First-principles data

Ti2SnO6 (P-31m, No. 162) by hybrid DFT (HSE06) → magnetic moment 0.00 Bohr magnetons per atom
Yb2Zn17 (R-3m, No. 166) by DFT (r2SCAN) → magnetic moment 0.00 Bohr magnetons per atom
NbMo (Pm-3m, No. 221) by DFT (r2SCAN) → magnetic moment 0.00 Bohr magnetons per atom
Mg3CdO4 (Pmn21, No. 31) by r²SCAN+rVV10 → magnetic moment 0.00 Bohr magnetons per atom